We ran PET-OMat-S (machine-learned potential) on MgZn3Se4 (Pm-3m) (remark: doubtful: the cell and its end members may not have kept one structure) and found that its mixing enthalpy with respect to Fm-3m MgSe and Fm-3m ZnSe is 6.558 meV per atom.
We ran LDA on MgZnSe2 (P4/mmm) (remark: doubtful: it includes the strain energy of another functional's geometry) and found that its mixing enthalpy with respect to Fm-3m MgSe and Fm-3m ZnSe is 17.89 meV per atom.